First-principles data

## Sr$_5$Ca$_3$ (I4/mmm)
DFT (PBE) results
density: 2.325 g cm⁻³
average nearest-neighbor distance: 4.127 Å
lattice parameter along the a axis: 8.277 Å
unit-cell edge length c: 11.64 Å
Sr–neighbour distance averaged over the 12 closest atoms: 4.131 Å
Ca–neighbour distance averaged over the 12 closest atoms: 4.131 Å

## H2NiO2 (P-3m1), sheet, 2 layers
r²SCAN+rVV10 results
electron affinity: 0.94 eV

## PdSe$_2$ (Pa-3), (100) surface, 9.3 Å thick film
DFT (PBEsol) results
average nearest-neighbor distance: 2.453 Å
slab thickness between the outermost nuclei: 7.706 Å
minimum nearest-neighbour distance: 2.391 Å

## CoPtSi$_2$ (P2$_1$), (001) surface, 4.8 Å thick film
DFT (PBE) results
electronic DOS in a window of about ±0.2 eV centered on the Fermi energy: 0.587 states/eV per atom

## HfZrO$_4$ (P2$_1$/m), bismuth-on-hafnium substitution, 1 in every 4 substituted
DFT (PBEsol) results
remark: doubtful: the moment doesn't fit the electron count, so bands are partly filled on this k-mesh
total magnetic moment per cell: 0.682 μB
largest local magnetic moment (spin contribution): 0.125 μB

## Fe$_7$Co (Im-3m)
optB86b-vdW results
electronic DOS in a window of about ±0.4 eV centered on the Fermi energy: 0.817 states/eV per atom
spin polarisation in the vicinity of the Fermi level: 11.92 %
largest local magnetic moment (spin contribution): 2.427 μB

## Li$_2$PdH$_4$ (I4/mmm), (101) surface, 3.7 Å thick film
HSE06 hybrid DFT results
electron affinity: 2.74 eV

## Al$_4$SeS$_3$ (P3m1), arsenic-on-selenium substitution, 1 in every 4 substituted
PBE+D3(BJ) results
remark: doubtful
ΔE$_{sub}$: 2.18 eV

## CoCuSn2 (P-3m1), (11-20) surface, 8.0 Å film
DFT-LDA results
electron work function: 4.52 eV

## CdI2-type NiO$_2$, gold-on-nickel substitution, doped at 1 in 9, biaxially strained by -0.5% in the (0001) plane
PBE+D3(BJ) results
remark: doubtful
ΔE$_{sub}$: 3.68 eV

## PbCdS$_2$ (R-3m)
PBE0@PBE results
calculated minimum direct energy gap: 2.220 eV

## Ti$_2$HfCN$_2$ (P3m1), neutral hafnium vacancy, 24 atoms per supercell
r2SCAN meta-GGA results
average outward relaxation of the first-neighbor shell around the defect: 0.082 Å
largest atomic shift in the host crystal: 0.110 Å

## TiPdGe (P-62m), (10-10) surface, 13.2 Å thick film
DFT (PBEsol) results
electron work function: 4.41 eV

## Sn3GeSe8 (P2/m), sheet, 1 layer
revPBE+D3(BJ) results
electron affinity: 5.16 eV

## Ga$_3$AlAs$_4$ (Pm)
DFT (PBEsol) results
lattice parameter along the a axis: 6.606 Å
lattice parameter b: 4.011 Å
unit-cell edge length c: 6.945 Å

## Tl6TaNbSe8 (P-43m)
MACE-MPA-0 (machine-learned potential) results
speed of sound (shear waves, polycrystal): 1.006 km s⁻¹
Debye characteristic temperature from elastic data: 107.1 K

## Co5O8 (F-43m), Zn substituting for Co (4-fold site), 1 in 10
r2SCAN meta-GGA results
remark: doubtful: it includes the strain energy of another functional's geometry
ΔE$_{sub}$: -0.69 eV

## HgP$_4$ (P2$_1$/c), (010) surface, 13.0 Å thick film
PBE0@PBE results
calculated band gap E$_g$: 1.74 eV

## AgCuIn4 (I422)
SevenNet-0 (machine-learned potential) results
cell volume per atom: 22.0 A^3/atom

## Mg2Zn4S3Te3 (Cm)
DFT (PBEsol) results
directional harmonic mean hole mass ⟨1/m$_h$*⟩⁻¹: 0.321 mₑ
polycrystalline shear modulus in the Voigt-Reuss-Hill approximation: 20.95 GPa
E$_{Hill}$: 55.59 GPa
highest zone-center phonon frequency of the computed cell: 353.1 cm^-1
mixing enthalpy with respect to P3m1 Mg$_2$STe and P3m1 Zn$_2$STe: 6.857 meV/atom
Voigt-Reuss-Hill Poisson ratio ν$_{VRH}$: 0.327

## WP2 (C2/m)
vdW-DF2 results
remark: doubtful: it includes the strain energy of another functional's geometry
enthalpy of formation: -0.02 eV atom⁻¹

## InScZnO4 (R3m), Al substituting for In, 1 in 4
r²SCANh results
calculated max. energy gap near E$_F$: 3.307 eV
calculated gap between the highest occupied and lowest unoccupied levels: 3.307 eV

## Mg$_6$CdZnO$_8$ (P4/mmm), phosphorus-on-oxygen substitution (next to 6 Mg), 1 in every 16 substituted
DFT (PBEsol) results
ΔE$_{sub}$: 7.55 eV

## Sn$_2$S$_3$Se (Pmc2$_1$), free-standing 2D crystal, 2-layer
DFT-LDA results
remark: doubtful
electron affinity: 5.53 eV